Simulation summary

| Formula | Symmetry | Functional | Result |
|---|---|---|---|
| orthorhombic Sc<sub>6</sub>Ru<sub>5</sub>Ag | Immm | r2SCAN | shear modulus 57.3 GPa; Young's modulus 151 GPa; Poisson ratio 0.32; density 7.30 g/cm³; hydrostatic bulk modulus 140 GPa; universal anisotropy index 0.27 |
| monoclinic Sr<sub>2</sub>ZnMoO<sub>6</sub> | C2/m | r2SCAN | nearest neighbours (Mo–O) 1.91 Å; nearest neighbours (Zn–O) 2.08 Å; nearest neighbours (Sr–O) 2.52 Å |